When the reaction O-[C3H9Si]* + Ni(dmap)2 → O-Ni(dmap)* + [C3H9Si]dmap (Ni(dmap)2 = bis(1-dimethylamino-2-propoxo)nickel) at a full inhibitor layer of (dimethylamino)trimethylsilane (bound by SiMe3(NMe2) + H* → SiC3H9* + C2H7N; 2.8 per nm²), less one molecule per cell, on a-SiO2 slab with 4.1 surface OH per nm² (surface cell area 1.45 nm², p = 10 Pa) is calculated with transition-state theory on optB88-vdW//r2SCAN+rVV10 (remark: not checked against measurements; one patch of a glass that a learned potential made; the slab has a lower form; with estimated vibrations), the decadic logarithm of the rate coefficient in s⁻¹ for reaction out of the adsorbed state at 250 °C is -18.0.

We ran transition-state theory on optB88-vdW//r2SCAN+rVV10 on the reaction [C2F3O2]* + Ru(tmm)(CO)3 → [C2F3O2]Ru(tmm)(CO)2* + CO (Ru(tmm)(CO)3 = tricarbonyl(trimethylenemethane)ruthenium) at a full inhibitor layer of CF3COOH (bound by CF3COOH → C2O2F3* + ½ H2; 6.1 per nm²) on bare Cu(111) slab (surface cell area 1.48 nm², p = 10 Pa) (remark: not checked against measurements; a higher saddle may lie on the way; a spectator ligand has slipped on or left its metal; with estimated vibrations) and found that its decadic logarithm of the rate coefficient in s⁻¹ for reaction out of the adsorbed state at 250 °C is -10.9 and its log10 of the reactive uptake coefficient at 250 °C is -25.3.

We ran transition-state theory on ωB97M-V//r2SCAN+rVV10 on the reaction [C5H15NSi]* + HfCl4 → [C5H15NSi]·HfCl4 at a full inhibitor layer of (dimethylamino)trimethylsilane (bound by SiMe3(NMe2) → SiMe3(NMe2)*; 0.9 per nm²) on amorphous Al2O3 with a surface F density of 7.2 nm⁻² (surface cell area 1.11 nm², p = 10 Pa) (remark: not checked against measurements; one patch of a glass that a learned potential made; the slab has a lower form; with estimated vibrations) and found that its decadic logarithm of the rate coefficient in s⁻¹ for reaction out of the adsorbed state at 250 °C is -13.4.

When the reaction O-H* + Hf(NEtMe)4 → O-Hf(NEtMe)3* + HNEtMe (Hf(NEtMe)4 = tetrakis(ethylmethylamido)hafnium) at a full inhibitor layer of (dimethylamino)trimethylsilane (bound by SiMe3(NMe2) + H* → SiC3H9* + C2H7N; 2.5 per nm²), less one molecule per cell, on a-HfO2 slab with 6.7 surface OH per nm² (surface cell area 1.19 nm², p = 10 Pa) is calculated with transition-state theory on HSE06-D3(BJ)//r2SCAN+rVV10 (remark: not checked against measurements; crowded by its periodic images; from a constrained structure, not a true saddle; one patch of a glass that a learned potential made; the top may be a constrained point on the way into the layer; with estimated vibrations), the decadic logarithm of the rate coefficient in s⁻¹ for reaction out of the adsorbed state at 250 °C is 1.7.

When the reaction Mo(cht)(CO)3 → C10H7MoO3* + H* (by C-H scission, on the surface's metal atoms; Mo(cht)(CO)3 = tricarbonyl(cycloheptatriene)molybdenum) at a full inhibitor layer of acetylacetone (enol) (bound by Hacac → C5H7O2* + ½ H2; 3.4 per nm²), less one molecule per cell, on pristine TiN(100) (surface cell area 1.78 nm², p = 10 Pa) is calculated with transition-state theory on rev-vdW-DF2//r2SCAN+rVV10 (remark: not checked against measurements; an unconfirmed saddle; with estimated vibrations), the decadic logarithm of the rate coefficient in s⁻¹ for reaction out of the adsorbed state at 250 °C is -7.1.

We ran transition-state theory on rev-vdW-DF2//r2SCAN+rVV10 on the reaction Ru(EtCp)2 → C14H17Ru* + H* (by C-H scission; Ru(EtCp)2 = bis(ethylcyclopentadienyl)ruthenium) at a full inhibitor layer of aniline (bound by aniline + OH* → C6H6N* + H2O; 2.7 per nm²), less one molecule per cell, on amorphous MoO3 with 4.1 OH per nm² (a model of molybdenum's native oxide) (1.46 nm² cell, gas at 10 Pa) (remark: not checked against measurements; from a constrained structure, not a true saddle; its electronic state is in doubt; one patch of a glass that a learned potential made; with estimated vibrations) and found that its decadic logarithm of the rate coefficient in s⁻¹ for reaction out of the adsorbed state at 250 °C is 1.7.

We ran transition-state theory on r2SCAN+rVV10 on the reaction Si(OH)(OtBu)3 → Si(OtBu)3* + OH* (Si(OH)(OtBu)3 = tris(tert-butoxy)(hydroxy)silane) at a full inhibitor layer of aniline (bound by aniline → C6H6N* + ½ H2; 2.7 per nm²) on bare W(110) slab (surface cell area 1.48 nm², p = 10 Pa) (remark: not checked against measurements; from a constrained structure, not a true saddle; with estimated vibrations) and found that its decadic logarithm of the rate coefficient in s⁻¹ for reaction out of the adsorbed state at 250 °C is -4.1.

We ran transition-state theory on rev-vdW-DF2//r2SCAN+rVV10 on the reaction [C6H15O3Si]* + HfCp2Me2 → Me* + [C6H15O3Si]Hf(C5H5)2Me* (HfCp2Me2 = bis(cyclopentadienyl)dimethylhafnium) at a full inhibitor layer of trimethoxy(propyl)silane (bound by Si(nPr)(OMe)3 → SiC6H15O3* + ½ H2; 1.9 per nm²) on bare Ru(0001) slab (surface cell area 1.57 nm², p = 10 Pa) (remark: not checked against measurements; an unconfirmed saddle; with estimated vibrations) and found that its decadic logarithm of the rate coefficient in s⁻¹ for reaction out of the adsorbed state at 250 °C is -0.8.

We ran transition-state theory on optB88-vdW//r2SCAN+rVV10 on the reaction [C4H9S]* + Al(iBu)3 → iBu* + [C4H9S]Al(iBu)2 (Al(iBu)3 = triisobutylaluminium) at a full inhibitor layer of butanethiol (bound by BuSH → C4H9S* + ½ H2; 5.9 per nm²), less one molecule per cell, on bare Mo(110) (1.54 nm² cell, gas at 10 Pa) (remark: not checked against measurements; a structure isn't fully relaxed; from a constrained structure, not a true saddle; with estimated vibrations) and found that its decadic logarithm of the rate coefficient in s⁻¹ for reaction out of the adsorbed state at 250 °C is -30.1.

We ran transition-state theory on HSE06-D3(BJ)//r2SCAN+rVV10 on the reaction N-H* + Ru(EtCp)2 → N-Ru(EtCp)* + EtCpH (Ru(EtCp)2 = bis(ethylcyclopentadienyl)ruthenium) at a full inhibitor layer of 1,2-ethanedithiol (bound by ethanedithiol + NH2* → C2H5S2* + NH3; 3.4 per nm²) on amorphous Si3N4 with 4.3 NH2 and 4.3 NH per nm² (1.16 nm² cell, gas at 10 Pa) (remark: not checked against measurements; an unconfirmed saddle; crowded by its periodic images; its edge-sharing tetrahedra may be unusually reactive; one patch of a glass that a learned potential made; the reference layer relaxed to a lower form; the slab has a lower form; with estimated vibrations) and found that its decadic logarithm of the rate coefficient in s⁻¹ for reaction out of the adsorbed state at 250 °C is -21.6.

We ran transition-state theory on optB88-vdW//r2SCAN+rVV10 on the reaction Ta(NMe2)5 → C10H29N5Ta* + H* (by C-H scission; Ta(NMe2)5 = pentakis(dimethylamido)tantalum) on disordered RuO2 on Ru(0001) with an OH density of 3.8 nm⁻² (ruthenium native-oxide model) (surface cell area 1.57 nm², p = 10 Pa) (remark: r2SCAN+rVV10 missed its lab check on sticking probabilities; its electronic state is in doubt; one patch of a glass that a learned potential made; other bonds change too; with estimated vibrations) and found that its decadic logarithm of the rate coefficient in s⁻¹ for reaction out of the adsorbed state at 250 °C is 3.7.

When the reaction Ge-H* + SiCl4 → Ge-SiCl3* + HCl on Ge(100)-(2×1), with one H on each dimer atom (1.28 nm² cell, gas at 10 Pa) is calculated with transition-state theory on optB88-vdW//r2SCAN+rVV10 (remark: r2SCAN+rVV10 missed its lab check on sticking probabilities; with estimated vibrations), the decadic logarithm of the rate coefficient in s⁻¹ for reaction out of the adsorbed state at 250 °C is -2.7.